First-principles data

- Sr4Zn2N2AsP (Pm): LDA (remark: doubtful: it includes the strain energy of another functional's geometry) alloy formation enthalpy from the P21/m parent compounds Sr₂ZnNAs and Sr₂ZnNP 1.558 meV per atom